Calculated properties

DFT (PBEsol) run on orthorhombic Hg2SnSe2Te (No. 44) finished: formation energy = -0.21 eV per atom
PBE+D3 run on rhombohedral SrSbSe3 (No. 148) finished: formation energy = -0.79 eV per atom
MACE-MPA-0 (machine-learned potential) run on rhombohedral LaLuAl2O6 (No. 155) finished: formation energy = -3.44 eV per atom
MACE-MPA-0 (machine-learned potential) run on orthorhombic Fe2PtNi9 (No. 65) finished: formation energy = -0.07 eV per atom
PW91 run on hexagonal AlNb2 (No. 194) finished: formation energy = -0.20 eV per atom
PET-OMat-S (machine-learned potential) run on tetragonal CoRuSi2 (No. 99) finished: formation energy = -0.43 eV per atom
WC run on trigonal HgZn3S2Se2 (No. 156) finished: formation energy = -0.58 eV per atom
MACE-MPA-0 (machine-learned potential) run on trigonal ordered HfS1.5Se0.5 (No. 156) (remark: doubtful: it includes the strain energy of another functional's geometry) finished: formation energy = -1.33 eV per atom
DFT (PBE) run on tetragonal Li6NBr3 (No. 87), relaxed from the Cm phase finished: formation energy = -1.13 eV per atom
PBE+U run on triclinic Na4CrO4 (No. 2) finished: formation energy = -1.91 eV per atom
DFT (PBEsol) run on orthorhombic Ba2YInSe5 (No. 36) finished: formation energy = -1.65 eV per atom
DFT (PBE) run on trigonal PbGeNAs (No. 156) finished: formation energy = 0.22 eV per atom
DFT (PBEsol) run on monoclinic Pb3Zn2SeTe4 (No. 12) finished: formation energy = -0.28 eV per atom
r2SCAN meta-GGA run on rhombohedral Al2B3P5 (No. 160) finished: formation energy = -0.33 eV per atom
PET-OMAD-S (machine-learned potential) run on Zr2PtS2Se4 (P3m1) (remark: doubtful: it includes the strain energy of another functional's geometry) finished: formation energy = -1.07 eV per atom
MACE-MPA-0 (machine-learned potential) run on Ta4CoNi3Si4 (Pm) finished: formation energy = -0.71 eV per atom
SevenNet-0 (machine-learned potential) run on tetragonal CrFePd6 (No. 107) finished: formation energy = -0.09 eV per atom
SevenNet-0 (machine-learned potential) run on hexagonal Fe6GaBi (No. 187) finished: formation energy = 0.08 eV per atom
PBE+D3 run on orthorhombic In4SbBi3 (No. 51), Pmma chemical order, 25% hetero-pairs (remark: doubtful: it includes the strain energy of another functional's geometry) finished: formation energy = -0.01 eV per atom
SevenNet-l3i5+D3(BJ) (machine-learned potential) run on trigonal ordered Sn0.25Si0.75O2 (No. 156) finished: formation energy = -2.32 eV per atom
DFT (PBEsol) run on Ca2FeH6 (Fm-3m) finished: formation energy = -0.62 eV per atom
DFT-LDA run on tetragonal ordered Cd0.5Zn0.5Se (No. 115) finished: formation energy = -0.58 eV per atom
SCAN run on MoCrO6 (Amm2) (remark: doubtful: it includes the strain energy of another functional's geometry) finished: formation energy = -1.82 eV per atom
SevenNet-l3i5 (machine-learned potential) run on tetragonal BaSr2Ti3O9 (No. 123) finished: formation energy = -3.12 eV per atom
RPBE run on cubic Li2AgSn (No. 216) finished: formation energy = -0.34 eV per atom
MACE-MPA-0 (machine-learned potential) run on monoclinic La2TaNbO8 (No. 5) finished: formation energy = -3.36 eV per atom
DFT (PBEsol) run on HfWN2 (P3m1) finished: formation energy = -0.72 eV per atom
r2SCAN meta-GGA run on HfMoN2 (P4/mmm) finished: formation energy = -1.03 eV per atom
r2SCAN+rVV10 run on trigonal TiVS3Se (No. 156) (remark: doubtful: it includes the strain energy of another functional's geometry) finished: formation energy = -1.15 eV per atom
DFT (PBEsol) run on cubic ordered Na1.5Li0.5O (No. 224) finished: formation energy = -1.31 eV per atom
AM05 run on Ag9InSbBi (P3m1) finished: formation energy = 0.02 eV per atom
DFT (PBE) run on hexagonal TaVN2 (No. 174) (remark: doubtful: it includes the strain energy of another functional's geometry) finished: formation energy = -1.11 eV per atom